Simulation summary

| Crystal | Case | Functional | Remark | E_th (thermochemical, 0 K) [eV] |
|---|---|---|---|---|
| gas-phase DEA channel TiCl2(OH) + e⁻ → TiCl2 + OH⁻ | - | ωB97M-V//ωB97X-D3(BJ) | not checked against measurements | 3.16 |
| dissociative ionization of gas-phase TaFCl3 by electron impact to give TaCl3⁺ + F + 2e⁻ | - | ωB97M-V//ωB97X-D3(BJ) | not checked against measurements | 13.49 |
| reaction Ni(CO)2(PH3)(g) + e⁻ → Ni(CO)2⁻(g) + PH3(g) | - | CCSD(T)//ωB97X-D3(BJ) | not checked against measurements; some of this molecule's thresholds have a large triples correction; spin-contaminated | 0.83 |
| gas-phase ion-pair formation e⁻ + GaCpMe → GaCp⁺ + CH3⁻ + e⁻ | - | PBE0-D3(BJ)//ωB97X-D3(BJ) | not checked against measurements | 8.51 |
| gas-phase dissociative ionization e⁻ + SiH3(OPh) → SiH2(OPh)⁺ + H + 2 e⁻ | - | r2SCAN-D4//ωB97X-D3(BJ) | not checked against measurements | 10.88 |
| gas-phase dissociative ionization e⁻ + Hf(CF3)(OMe)3 → Hf(CF3)(OMe)2⁺ (rearranged) + OCH3 + 2 e⁻ | - | ωB97M-V//ωB97X-D3(BJ) | not checked against measurements | 10.19 |
| the gas-phase dissociative ionization e⁻ + NbH → Nb + H⁺ + 2 e⁻ | - | PBE0-D3(BJ)//ωB97X-D3(BJ) | not checked against measurements | 16.19 |
| gas-phase ion-pair formation e⁻ + GaHMe2 → GaHMe⁺ + CH3⁻ + e⁻ | - | PBE0-D3(BJ)//ωB97X-D3(BJ) | not checked against measurements | 9.64 |
| the gas-phase dissociative ionization e⁻ + Zn(nBu) → Zn + nBu⁺ (rearranged) + 2 e⁻ | - | r2SCAN-D4//ωB97X-D3(BJ) | not checked against measurements | 7.61 |
| the gas-phase dissociative ionization e⁻ + RuCl(CO)4 → RuCl(CO)3 + CO⁺ + 2 e⁻ | - | r2SCAN-D4//ωB97X-D3(BJ) | not checked against measurements | 15.12 |
| the gas-phase dissociative ionization e⁻ + IrCp(CO)(NCMe) → IrCp(CO)⁺ + MeCN + 2 e⁻ | NCMe: acetonitrile | B2GP-PLYP-D3(BJ)//ωB97X-D3(BJ) | not checked against measurements | 8.81 |
| ionizing collision of an electron with a free CH3OO molecule producing OCH3 + O⁺ + 2e | parent molecule: methylperoxyl radical | PBE0-D3(BJ)//ωB97X-D3(BJ) | not checked against measurements | 16.43 |
| gas-phase ion-pair formation e⁻ + TiCp(NH2) → TiCp⁺ + NH2⁻ + e⁻ | - | PBE0-D3(BJ)//ωB97X-D3(BJ) | not checked against measurements | 9.10 |
| gas-phase dissociative electron attachment e⁻ + SnCl(NMe2) → SnCl⁻ + NMe2 | - | CCSD(T)//ωB97X-D3(BJ) | not checked against measurements | 1.51 |
| dissociative attachment (e + Se(SH) → SH⁻ + Se, gas phase) | - | r2SCAN-D4//ωB97X-D3(BJ) | not checked against measurements | 0.65 |
| electron-impact cracking of SiH(OH) gas to SiH⁺ + OH + 2e⁻ | - | ωB97M-V//ωB97X-D3(BJ) | not checked against measurements | 12.90 |
| the gas-phase dissociative electron attachment e⁻ + Ir(EtCp)(C2H4) → Ir(C2H4)⁻ + EtCp | - | ωB97M-V//ωB97X-D3(BJ) | not checked against measurements; a ground state's spin is unsure; spin-contaminated | 3.46 |
| the gas-phase dissociative ionization e⁻ + ReO2(OH) → ReO2 + OH⁺ + 2 e⁻ | - | ωB97M-V//ωB97X-D3(BJ) | not checked against measurements | 18.22 |
| LaCl(SH)⁻ formation by electron attachment to gas-phase LaCl2(SH) with loss of a neutral chlorine atom | - | PBE0-D3(BJ)//ωB97X-D3(BJ) | not checked against measurements | 4.06 |
| the gas-phase dissociative ionization e⁻ + In(OEt) → In + OEt⁺ (rearranged) + 2 e⁻ | - | ωB97M-V//ωB97X-D3(BJ) | not checked against measurements | 9.61 |
| gas-phase dissociative electron attachment e⁻ + AsHPh → AsH⁻ + Ph | - | ωB97M-V//ωB97X-D3(BJ) | not checked against measurements | 2.05 |
| electron-impact cracking of SeH(SH) gas to SeH⁺ + SH + 2e⁻ | - | B2GP-PLYP-D3(BJ)//ωB97X-D3(BJ) | not checked against measurements | 11.99 |
| the gas-phase dissociative electron attachment e⁻ + NtBu → tBu⁻ + N | parent molecule: tert-butylnitrene | B2GP-PLYP-D3(BJ)//ωB97X-D3(BJ) | not checked against measurements | 3.11 |
| the gas-phase dissociative ionization e⁻ + CdCl2 → CdCl + Cl⁺ + 2 e⁻ | - | B2GP-PLYP-D3(BJ)//ωB97X-D3(BJ) | not checked against measurements | 16.69 |
| loss of F⁻ from WF2Cl2 on gas-phase electron attachment to leave neutral WFCl2 | - | r2SCAN-D4//ωB97X-D3(BJ) | not checked against measurements | 1.88 |
| gas-phase dissociative electron attachment e⁻ + SiHEt3 → SiEt3 + H⁻ | - | CCSD(T)//ωB97X-D3(BJ) | not checked against measurements | 3.28 |
| fragmentation of a free In(NCO) molecule into In⁺ + NCO⁻ by inelastic electron scattering | - | ωB97M-V//ωB97X-D3(BJ) | not checked against measurements | 6.41 |
| gas-phase dissociative ionization e⁻ + BeMe → Be⁺ + CH3 + 2 e⁻ | - | ωB97M-V//ωB97X-D3(BJ) | not checked against measurements | 11.13 |
| ion-pair production in the gas phase (e + CHF=CF → C2F2⁺ + H⁻ + e) | parent molecule: 1,2-difluorovinyl radical | r2SCAN-D4//ωB97X-D3(BJ) | not checked against measurements | 12.98 |
| gas-phase dissociative electron attachment e⁻ + AlCl2(OEt) → AlCl2 + OEt⁻ | - | PBE0-D3(BJ)//ωB97X-D3(BJ) | not checked against measurements | 3.06 |
| gas-phase dissociative ionization e⁻ + MoO(OMe)2 → MoO(OMe)⁺ + OCH3 + 2 e⁻ | - | CCSD(T)//ωB97X-D3(BJ) | not checked against measurements; some of this molecule's thresholds have a large triples correction; a ground state's spin is unsure | 11.72 |
| the gas-phase ion-pair formation e⁻ + HfF3Cl → HfF3⁺ + Cl⁻ + e⁻ | - | PBE0-D3(BJ)//ωB97X-D3(BJ) | not checked against measurements | 9.76 |